Nb$_2$O$_4$Se (#12), under 6 GPa | DFT-PBEsol | mean atomic volume 20.2 Å³/atom
GeOSe (#198) | DFT-PBEsol | lowest zone-center optical phonon frequency (negative if imaginary) 41.41 cm⁻¹
β-sodium disulfide, biaxially strained by +0.5% in the (0001) plane | HSE06@PBE | calculated band-gap energy 2.38 eV
ordered Sn$_{0.5}$Si$_{0.5}$C (#186) | DFT-PBE | unit-cell edge length a 3.342 Å | lattice parameter c 11.05 Å | ρ$_{calc}$ 5.311 g/cc | average distance from each atom to its closest neighbor 1.966 Å | minimum first-shell coordination distance d$_{min}$ of C 1.868 Å | first-shell C bond distance (max.) 2.216 Å